First-principles data

Calculations on Sr₂Pt₃Zn [R3̄m] with HSE06 yield a computed band gap of 0.00 eV.